{"formula": "Cs2P2SO5", "sg": "Imm2", "xc": "PBEsol", "remark": "doubtful: the cell and its end members may not have kept one structure", "energy of mixing from CsPS3 and CsPO3 in the Immm structure [meV/atom]": 33.75}